First-principles data

Calculations on CoPd2Ge4 in C2/m, monoclinic with MACE-MPA-0 (machine-learned potential) yield a formation energy of -0.28 eV/atom.

Calculations on FeIrPt6 in I4/mmm with LDA (remark: doubtful: it includes the strain energy of another functional's geometry) yield a formation energy of -0.07 eV/atom.

With PBEsol, we obtain for Ba2HgSe2F2 in P-4m2, tetragonal a formation energy of -2.35 eV/atom.

Calculations on Ba3Fe2PbO9 in P-3m1 with r2SCAN yield a formation energy of -2.11 eV/atom.

With BEEF-vdW, we obtain for YNi2Ga in P63/mmc, hexagonal a formation energy of -0.56 eV/atom.

With PET-OMat-S (machine-learned potential), we obtain for Ca8Pd in Fm-3m, cubic a formation energy of -0.17 eV/atom.

With r2SCAN, we obtain for NbNi2Al3 in P4/mmm, tetragonal a formation energy of -0.60 eV/atom.

Calculations on Pt5Au in Cmmm with rVV10 (remark: doubtful: it includes the strain energy of another functional's geometry) yield a formation energy of 0.06 eV/atom.

Calculations on Ga5Al3Se7S in P3m1, trigonal with rev-vdW-DF2 yield a formation energy of -0.65 eV/atom.

With MACE-MPA-0 (machine-learned potential), we obtain for In2Hf2O7 in C2/m a formation energy of -2.68 eV/atom.

Calculations on PbGe2Br6 in C2/m, monoclinic with PBEsol (remark: doubtful: it relaxed to a cell whose proportions differ from the given one's by over 8%) yield a formation energy of -0.77 eV/atom.

Calculations on NbMoSi2C4 in P3m1 (P3m1 order with 30% unlike pairs) with PET-OMat-S (machine-learned potential) yield a formation energy of 0.17 eV/atom.

With PBEsol, we obtain for LiInPb2O6 in P-31m, trigonal a formation energy of -1.19 eV/atom.

With PBEsol, we obtain for FrKNaBi in P-3m1, trigonal a formation energy of -0.37 eV/atom.

Calculations on MnGe2F6 in P-1, triclinic with rev-vdW-DF2 yield a formation energy of -2.24 eV/atom.

Calculations on SnGe3Se4 in R-3m with WC (remark: doubtful: it includes the strain energy of another functional's geometry) yield a formation energy of -0.33 eV/atom.